Calculated properties

HSE06@PBE run on monoclinic HZO (HfZrO₄) in P2₁/m, monoclinic, (010)-oriented surface, 7.2 Å thick finished: electron affinity = 1.64 eV
HSE06 run on monoclinic S1 Sn2 Te1(010) surface in Cm, monoclinic, 8.5 Å thick finished: electron affinity = 3.63 eV